formula  space group  system  theory  result
CrAuTe₄  P2/m, No. 10  -  PBEsol+DMFT  max. long-lived d moment (PM state) 3.252 μ_B; maximum equal-time d-shell moment 3.486 μ_B
Ga₄BP₅  R3m, No. 160  -  DFT (PBEsol)  mean atomic volume 18.4 Å^3/atom
Y₃Ni  Cmcm, No. 63  -  MACE-MPA-0 (machine-learned potential)  mean atomic volume 26.5 Å^3/atom
CoGe₂  Cmce, No. 64  +2% uniaxial strain along [100]  r2SCAN meta-GGA  longest Co–X distance (X = first-shell neighbor) 2.567 Å; average strain perpendicular to the loading direction -0.496 %